DFT results

When Nb at the Si position (NbSi) in beta-Si3N4 (charge 0, spin 1/2, about Cs symmetry, nucleus: Si with 4 N at 1.73 to 1.75 Å, 4.58 Å from the atom with the most spin) is calculated with DD-PBE0 on HSE06 geometries, the ∫(ρ↑ − ρ↓) dV over the atom's Voronoi cell is 0.004 electrons.
We ran PBEsol on the band of the O-H stretch of OH bonded to Ga (one mode per cell) at the reacting site before the step O-H* + Si(OEt)4 → O-Si(OEt)3* + EtOH on a-InGaZnO4 surface at a coverage of 6.9 OH/nm² (supercell cross-section 1.2 nm²) (remark: such values missed their lab check in r2SCAN+rVV10; one small patch, and a learned potential made the glass) and found that its vibrational frequency in the harmonic approximation is 3717 cm⁻¹.
When the reaction Al-O + NH3 → Al-NH2 + H-O of one molecule with one Al-O bond in Al2SiO5 glass (TS for attack on Al at one typical site: 1.8 Å bond, Al with 4 O neighbors, leaving O with 3 Al neighbors, angles to the bond 123° and 127°) is calculated with r²SCAN+rVV10 (remark: a learned potential made the glass; other bonds change too; the attacked bond doesn't fully break), the Bader atomic charge Q of the attacked aluminum centre is 2.51 e, the leaving O Bader charge is -1.58 e, the atoms-in-molecules (AIM) net charge of the molecule's nitrogen is -1.67 e and the q_Bader(transferred H) is 0.63 e.
When a Ti–S defect pair (TiHf–SO) in monoclinic HfO2 (space group P2_1/c) (charge +1, spin 1/2, on the O site with 3 Hf at a mean 2.08 Å, about C1 symmetry, nucleus: S with 1 O at 2.27 Å, 1 Ti at 2.32 Å and 3 Hf at 2.49 to 2.87 Å, part of the defect and with the most spin) is calculated with PBEsol on HSE06 geometries (remark: this charge is never the stable one), the ³³S nuclear quadrupole coupling constant is -29.3 MHz and the ∫(ρ↑ − ρ↓) dV over the atom's Voronoi cell is 0.465 electrons.
We ran PBEsol on rescaled r²SCAN geometries on I migration by the interstitial mechanism in TiAl3 (space group I4/mmm) (at rest I takes a site of Al and pushes that atom out) (remark: not checked against measurements; the lowest interstitial has a host atom off its site, which may take a high barrier to reach; a lower, broken-up form of the interstitial isn't counted; the small cell strains the saddle, raising its energy; a lower path may have been missed; reaching this path from the most stable site may cost more) and found that its migration energy Em within the (001) plane excluding ZPE is 2.25 eV and its activation energy for migration in the (001) plane including r2SCAN zero-point energy is 2.24 eV.
When a C atom (in C2H6Al; bonded to 3 H and Al; one of 2 alike) of reacted AlMe3 (split into C2H7AlO (with OH from the slab, with no bond to the surface) and CH3 (on Si)) on Si0.5Ge0.5(100), with OH on each dimer's Si and H on its Ge, on alternate sides of the row (coverage 0.82 per nm²) is calculated with r²SCAN on r²SCAN+rVV10 geometries (remark: one random arrangement of the alloy; other products may be lower), the Bader effective charge of carbon in the ground state is -0.73 e, the Q_Bader of C (final state, incl. core-hole charge) is -1.38 e, the ΔN_Bader of the adsorbate (core-hole state minus ground state, overestimates charge transfer) is 0.15 and the initial-state C 1s CLS range over like atoms (max − min) is 0.12 eV.
When the gas-phase oxidative addition RuCl2(CO)2 + H2O → RuH(OH)Cl2(CO)2 is calculated with ωB97M-V//ωB97X-D3(BJ) (remark: this method missed its lab check on activation energies), the 298 K activation enthalpy for the singlet channel measured from the separated-reactant asymptote is 123.4 kJ mol⁻¹.
We ran r²SCAN+rVV10 on Ta(NMe2)5 adsorbed on GaN(0001), with NH2 on three in four of the top Ga atoms and NH3 on the rest (undissociated, 0.95 molecules/nm²) (remark: not checked against measurements; the slab has an unscreened polarization field) and found that its adsorption energy (negative if bound) is -0.82 eV.
When the reaction Ru(hfac)2(CO)2* → Ru(hfac)(CO)2* + hfac* on Ru(0001) (hfac: hexafluoroacetylacetonate) is calculated with rev-vdW-DF2 (remark: this method missed its lab check; the saddle is mainly another motion than the bond's breaking), the forward activation barrier from the adsorbed reactant is 1.09 eV and the transition-state energy referenced to the vapour-phase reactant is -2.26 eV.
We ran r2SCAN on an O atom (bonded to 2 In and 1 Ga; 3.99 Å from the defect) at interstitial H (charge -1; as a hydroxyl; nearest metals Zn at 2.2 Å, Zn at 2.4 Å, Zn at 2.5 Å, In at 3.0 Å and In at 3.1 Å) in amorphous In-Ga-Zn oxide (In:Ga:Zn = 3:2:1) (remark: not checked against measurements; a learned potential made the glass; the structure isn't a minimum in HSE06; it may ionize in a larger cell; metals trap two of the electrons, and in HSE06 such forms are almost never as stable as charge +1; without the cell's charged background, about 0.2 eV higher per unit of positive charge; with the core hole its sign may differ) and found that its initial-state chemical shift of the O 1s binding energy from its mean in the defect-free film is -0.37 eV and its change in the atom's initial-state O 1s binding energy on introducing the defect is 0.26 eV.
We ran ωB97M-V with measured sublimation enthalpies on the reaction of Ir(CH2CHCH2)(CO)3(g) with 6 H2O(g) to give Ir(s), 3 CO2(g), 3 CO(g) and 17/2 H2(g) (remark: this method missed its lab check) and found that its change in enthalpy on reaction, ΔH, at 298 K is 3.34 eV.
When the splitting of surface-bound MoH2 into surface-bound MoH and one hydrogen adatom on the molybdenum/silicon-terminated (110) face of tetragonal MoSi2 is calculated with r²SCAN+rVV10//rev-vdW-DF2 (remark: this method puts whole depositions too far uphill), the ΔE_rxn (species adsorbed separately) is 0.89 eV.
We ran RPBE//rev-vdW-DF2 on the reaction Ti(N(CH3)2)2Cl2* → Ti(N(CH3)2)Cl2* + N(CH3)2* on Si-terminated C54-TiSi2(111) precovered with 5.1 I per nm² (cell cross-section 1.36 nm^2) (remark: the surface itself rearranges; only an estimate, as no saddle converged; the reactant is unbound in this method, so this means little) and found that its forward activation barrier from the adsorbed reactant is 1.58 eV.
When an O–N defect pair (OSe–NSe) in 2H-WSe2 (2H polytype, at the measured lattice, charge -1, C3v symmetry, atom: the defect's N, with 3 W and 1 O as neighbours) is calculated with r2SCAN, the largest wavenumber from the one-atom partial Hessian (rest of the lattice frozen) is 631 cm⁻¹, the ν̃_E (intermediate-stiffness axis, all other atoms fixed) is 547 cm⁻¹ and the lowest vibrational wavenumber from the single-atom partial Hessian (all other atoms frozen) is 544 cm⁻¹.
We ran PBEsol on r²SCAN geometries on Zn on Zr's site in amorphous ZrB2 (mean over sites) (remark: not checked against measurements; a learned potential made the glass; some hops differ from the host atom's; sites were chosen for an easy hop of the host's atom) and found that its Eb(solute–V_Zr), neighbouring pair, positive for attraction is 0.28 eV.
When a C atom (in C4H8O; bonded to 2 H and 2 C; one of 2 alike) of reacted butanal (turned into C4H9O2 (with OH from the slab, on Ti)) on hydroxylated anatase TiO2(001) surface (4.7 terminal OH/nm²) (θ = 0.78 nm⁻²) is calculated with r²SCAN ΔSCF on r²SCAN+rVV10 geometries (remark: not checked against measurements; the real surface's full reconstruction is left out; other products may be lower), the core-level C 1s binding-energy shift (relative to C bonded to 2 H and 2 C in gaseous butanal, a mean over 2 such atoms) is -0.98 eV, the initial-state part of the C 1s shift (relative to C bonded to 2 H and 2 C in gaseous butanal, a mean over 2 such atoms) is 0.11 eV and the final-state (screening) part of the C 1s shift (relative to C bonded to 2 H and 2 C in gaseous butanal, a mean over 2 such atoms) is -1.09 eV.